DFT results

Crystal & Symmetry & System & Functional & Substitution energy [eV] \\
\hline
SnGe2As4 & P-42m & Pb substituting for Sn, 1 in 4 & r2SCAN+rVV10 & 0.6 \\
CdHg2Zn2Se5 (cadmium mercury zinc selenide) & F222, #22 & As substituting for Se (As_Se) (next to 2 Hg and 2 Zn), 1 out of 15 & r2SCAN+D3(BJ) & 1.7 \\
La2Pt2Ge3 (lanthanum platinum germanide) & P2_1/m, #11 & K substituting for La (K_La) (9-fold site), 1 out of 8 & PET-OMAD-S (machine-learned potential) & 2.2 \\
copper thiophosphate & I-42m, #121 & As substituting for P (As_P), 1 out of 4 & r2SCAN & 0.7 \\